According to HSE06-D3(BJ)//r2SCAN+rVV10 with a ωB97M-V cluster correction, the reaction GeCl2(g) + Cl* → GeCl3* (insertion in a surface bond) at a surface Si atom on Si(110):Cl (cell cross-section 1.25 nm² parallel to the surface) (remark: not checked against measurements; includes the strain of a crowded layer) has an adsorption energy before reaction (negative if bound) of -0.46 eV and a reaction energy (from the separated reactants to the product) of 0.50 eV.

According to r2SCAN+rVV10, the etch step (*O)3SiF + SF4(g) → (*O)2SiF2 + *OSF3 (SF4 breaking the Si-O back bond) on amorphous SiO2 with 4.1 OH per nm² (at the Si that starts bonded to F at 1.58, O at 1.60, O at 1.61 and O at 1.63 Å, whose 1.60 Å bond breaks, 1.45 nm² cell) (remark: not checked against measurements; one patch of a glass that a learned potential made; one site of one small amorphous model; the reference surface relaxed to a lower form; the surface is metastable, as it has a lower form) has an adsorption energy before reaction (negative if bound) of -0.55 eV and a reaction energy (from the separated reactants to the product) of 0.16 eV.